compound; theory; specific resistance [fΩ m²]
a (10-12) grain boundary in Ru with O in hole 1 and O for its roomy atom; r2SCAN (on a learned potential's structure); 0.761